[HSE06] (001) tetragonal FeAlGe surface (P4/nmm, no. 129), 10.9 Å film: electronic DOS in a window of about ±0.2 eV centered on the Fermi energy = 0.389 states/eV per atom
[v2-sregTM] LaAu, (001) film, about 9 Å thick, with Ag for the outermost Au: electronic DOS in a window of about ±0.2 eV centered on the Fermi energy = 1.113 states/eV per atom